At the r2SCAN+rVV10 level, the reaction O-SiH(NMe2)2* + O → O-Si(NMe2)2* + OH (hydrogen abstraction by a radical; following O-H* + SiH(NMe2)3 → O-SiH(NMe2)2* + HNMe2; the grafted Si is bonded to one O of the surface) on silanol-terminated SiO2(101) in the α-cristobalite structure, αOH = 4.9 OH/nm² (single silanols only) (cell cross-section 1.63 nm² parallel to the surface) (remark: other bonds change too) shows a zero-point energy correction to the reaction energy from the separated reactants to the separated products of 0.01 eV.